DFT results

crystal; case; theory; remark; initial-state O 1s binding-energy shift (relative to its element's mean in the defect-free film) [eV]; initial-state O 1s binding-energy shift (relative to the same atom without the defect) [eV]
amorphous InGaZnO4 (cooled at 3 K/ps); "O atom (bonded to 2 Ga and 1 Zn; 3.74 Å from the defect) at an O vacancy holding two H (charge 0; as two H on metals; the missing O was bonded to 1 In, 1 Ga and 1 Zn; nearest metals Zn at 2.1 Å, In at 2.1 Å, Zn at 2.7 Å, Ga at 3.0 Å and Ga at 3.1 Å)"; r²SCAN; "not checked against measurements; a learned potential made the glass; with the core hole its sign may differ"; -0.10; 0.04